Computed values

At the GW (G0W0@PBEsol) level, hcp Fe (space group P6_3/mmc) shows a density of states within about 0.2 eV of the Fermi energy of 1.193 states/eV per atom and an average band velocity magnitude at E_F of 3.446 10⁵ m/s. At the DFT (PBEsol) level, ScNiCuAl (space group P-3m1) shows an E_form of -0.51 eV atom⁻¹. At the DFT (PBEsol) level, Ba2NiCuAs2 (space group P-6m2) shows an E_form of -0.75 eV atom⁻¹. According to MACE-MPA-0 (machine-learned potential), CsNbO3 (space group R3m) (remark: without LO-TO splitting) has a highest optical phonon frequency at Γ of 646 cm-1.